compound	case	theory	remark	result
bond cleavage in CH3CH* yielding CH2CH* + H* on ε-TaN(10-11) terminated by N atoms	-	r2SCAN+rVV10//rev-vdW-DF2	not checked against measurements	reaction energy (each species adsorbed separately) -0.83 eV
amorphous Si3N4 with 4.3 NH2 and 4.3 NH per nm²	reaction [CHO2]* + MoCl5 → Cl* + [CHO2]MoCl4 at a full inhibitor layer of HCOOH (bound by HCOOH + NH2* → CHO2* + NH3; 4.3 per nm²), less one molecule per cell,, 1.16 nm² cell	optB88-vdW//r2SCAN+rVV10	not checked against measurements; its edge-sharing tetrahedra may be unusually reactive; one patch of a glass that a learned potential made; the separated products may be too high; the slab has a lower form	reaction energy (from the separated reactants to the separated products) 0.18 eV
bare Ru(0001)	reaction Ru(tmm)(CO)3 → Ru(tmm)(CO)2* + CO* (Ru(tmm)(CO)3 = tricarbonyl(trimethylenemethane)ruthenium) at a full inhibitor layer of acetylacetone (enol) (bound by Hacac → C5H7O2* + ½ H2; 2.5 per nm²), less one molecule per cell,, 1.57 nm² cell	r2SCAN+rVV10	not checked against measurements	reaction energy (from the separated reactants to the adsorbed products) -2.95 eV
H-passivated Si(001)-(2×1)	reaction H* + H* → H2(g) (recombinative desorption) at the two atoms of one dimer (Si-H and Ge-H), surface supercell of 2.36 nm²	RPBE//r2SCAN+rVV10	not checked against measurements; other bonds change too; the surface rearranged as it relaxed	reaction energy (to the separated products) 1.39 eV; reaction energy (to the adsorbed products, before desorption) 1.41 eV; desorption energy of the gaseous product -0.02 eV
Ti(NH)I3(a) → TiNI3(a) + H(a) on TiN(100)-N/Ti	-	RPBE//rev-vdW-DF2	this method puts whole depositions too far uphill	reaction energy (each species adsorbed separately) 0.93 eV
bare Ir(111)	reaction Si2H6 → SiH3* + SiH3* (dissociative adsorption), 1.02 nm² cell	rev-vdW-DF2//r2SCAN+rVV10	not checked against measurements; other bonds change too	reaction energy (from the separated reactants to the product) -4.65 eV
α-cristobalite SiO2(101) with 4.9 NH2 per nm²	reaction NH2* + aniline → NHPh* + NH3, 1.63 nm² cell	optB88-vdW//r2SCAN+rVV10	not checked against measurements; the slab has a lower form; the surface is metastable, as it has a lower form	reaction energy (from the separated reactants to the adsorbed products) -0.77 eV; reaction energy (from the separated reactants to the separated products) -0.31 eV; desorption energy of the gaseous product 0.46 eV
amorphous Al2O3	reaction Al-O + CH3OH → Al-OCH3 + H-O of one molecule with one Al-O bond, lowest found in a search over such bonds	PBE0-D3(BJ) on r2SCAN+rVV10 geometries	the same calculation in r2SCAN+rVV10 missed its lab check on reaction energies; a learned potential made the glass; the search is unsure in glasses with a metal; the attacked bond doesn't fully break	reaction energy (from the free gas and the empty glass, negative if favourable) -0.22 eV
otherwise H-terminated Ge(001)-(2×1)	reaction GeH2(g) → GeH2* (addition to dangling bonds; the Ge atom bridges the two sites) at the two atoms of one dimer (bare Ge and bare Ge), surface supercell of 2.56 nm²	rev-vdW-DF2//r2SCAN+rVV10	not checked against measurements	reaction energy (from the separated reactants to the product) -2.15 eV
the reaction CH2OH* → CH2* + OH* on Si-terminated Mo3Si(110)	-	rev-vdW-DF2	not checked against measurements	reaction energy (each species adsorbed separately) -0.77 eV
the reaction H2O* + F* → HF* + OH* on Co(0001)	-	RPBE//rev-vdW-DF2	not checked against measurements	reaction energy (each species adsorbed separately) 0.13 eV
scission of chemisorbed CH3F into adsorbed CH3 and adsorbed F on CsCl-type RuSi(110) with Ru/Si termination	-	RPBE//rev-vdW-DF2	not checked against measurements	reaction energy (each species adsorbed separately) -0.93 eV
the reaction Al(N(CH3)2)2I* → Al(N(CH3)2)2* + I* on Al-terminated γ-TiAl(110)	-	r2SCAN+rVV10//rev-vdW-DF2	this method puts whole depositions too far uphill; the slab's lower magnetic state isn't used	reaction energy (each species adsorbed separately) 0.20 eV
reaction SiH3F(a) → SiH2F(a) + H(a) on IrSi(011), Si termination, b < a < c axis convention	-	rev-vdW-DF2	not checked against measurements	reaction energy (each species adsorbed separately) -1.63 eV
the reaction AlH2(CH2CHCH2)* → AlH(CH2CHCH2)* + H* on Al/Ir-terminated IrAl(110)	-	rev-vdW-DF2	this method puts whole depositions too far uphill; a bond is so stretched that an adsorbate may be little more than its pieces	reaction energy (each species adsorbed separately) -0.22 eV
W (110), bare	reaction [C5HF6O2]* + Mo(CO)6 → [C5HF6O2]Mo(CO)5* + CO at a full inhibitor layer of hexafluoroacetylacetone (enol) (bound by Hhfac → C5HO2F6* + ½ H2; 2.0 per nm²), supercell area of 1.48 nm²	optB88-vdW//r2SCAN+rVV10	not checked against measurements	reaction energy (from the separated reactants to the adsorbed products) -0.07 eV
the reaction SiBr3I* → SiBr2I* + Br* on Si-terminated ZrSi2(021) (axes c < a < b)	-	RPBE//rev-vdW-DF2	not checked against measurements	reaction energy (each species adsorbed separately) -1.06 eV
the reaction HN(CH3)2* → N(CH3)2* + H* on Mo(110)	-	RPBE//rev-vdW-DF2	not checked against measurements	reaction energy (each species adsorbed separately) -0.48 eV
decomposition of chemisorbed HI into hydrogen and iodine adatoms on Rh(111) pre-covered with 6.0 iodine atoms per nm²	A = 1.01 nm²	optB88-vdW//rev-vdW-DF2	not checked against measurements	reaction energy (each species adsorbed separately) -0.89 eV
bare C54-TiSi2(001)	reaction Hf(OiPr)4 → Hf(OiPr)3* + OiPr* (with further changes of bonds; Hf(OiPr)4 = tetraisopropoxohafnium), 1.57 nm² cell	r2SCAN+rVV10	not checked against measurements; other bonds change too; the slab has a lower form	reaction energy (from the separated reactants to the adsorbed products) -3.87 eV
amorphous MgAl2O4	reaction Al-O + H2O → Al-OH + H-O of one molecule with one Al-O bond, at one 1.75 Å bond picked for a low product, with the attacked Al bonded to 4 O, and the leaving O to 2 Al and 1 Mg at angles of 96° and 132° to the bond	PBE0-D3(BJ) on r2SCAN+rVV10 geometries	the same calculation in r2SCAN+rVV10 missed its lab check on reaction energies; a learned potential made the glass; other bonds change too; the search is unsure in glasses with a metal; the molecule falls apart with no barrier; the attacked bond doesn't fully break; includes a lasting rearrangement of the glass	reaction energy (from the free gas and the empty glass, negative if favourable) -1.25 eV
the reaction HfBr3* → HfBr2* + Br* on Hf/N-terminated HfN(100)	-	rev-vdW-DF2	this method puts whole depositions too far uphill; the program warned about an electronic state	reaction energy (each species adsorbed separately) -0.12 eV
AlCl3F(a) → AlCl3(a) + F(a) on RhAl(110)-Al/Rh	-	rev-vdW-DF2	this method puts whole depositions too far uphill	reaction energy (each species adsorbed separately) 0.49 eV
the reaction CH3C* → CH2C* + H* on Al-terminated θ-CuAl2(001)	-	r2SCAN+rVV10//rev-vdW-DF2	not checked against measurements	reaction energy (each species adsorbed separately) 0.73 eV